compound	system	method	remark	result
amorphous SiO2 with 4.1 OH per nm²	band of the Si-H stretch of SiH bonded to Cl and two O (one mode per cell) at the reacting site after the step O-SiHCl2* + H2O → O-SiHCl(OH)* + HCl (earlier: SiHCl3 binds at O-H and loses Cl as HCl), 1.5 nm² cell	DFT-PBEsol	not checked against measurements; one small patch, and a learned potential made the glass; the product may have lower forms	infrared band strength per cell for out-of-plane polarisation 31 km/mol
reduced-density amorphous InGaZnO$_{4}$ (ρ = 5.24 g cm⁻³)	O vacancy (charge +1; the missing O was bonded to 2 Ga and 1 Zn; nearest metals Ga at 1.8 Å, Zn at 2.1 Å, Ga at 2.5 Å, In at 3.4 Å and In at 3.7 Å)	DFT-r2SCAN	not checked against measurements; a learned potential made the glass; this form is never the stable one in HSE06	square root of the second central moment of the full EPR spectrum due to In, Ga and H hyperfine interactions 133.9 mT; standard deviation of the complete electron paramagnetic resonance line shape from hyperfine coupling to all indium, gallium and hydrogen nuclei but the single largest contributor 10.9 mT; spin PR (fraction of the ~170-atom supercell) 0.028